First-principles data

WRuSi (F-43m) was studied in GGA-PBEsol, where its lowest optical phonon at the zone centre (negative if imaginary) equals 213.0 cm⁻¹.
Within GGA-PBE, ferroelectric LiNbO3 (R3c) (at 8 GPa) (remark: doubtful) is found to have a hole mass (harmonic mean over directions) of 1.831 m_e.
Within LDA, L12 ScPt3 (Pm-3m) is found to have a density of states within about 0.2 eV of the Fermi level of 0.645 states/eV per atom and a mean Fermi velocity of 4.083 10⁵ m/s.
D03 Cu3Al was studied in r²SCAN, where its volume equals 12.1 Å³/atom.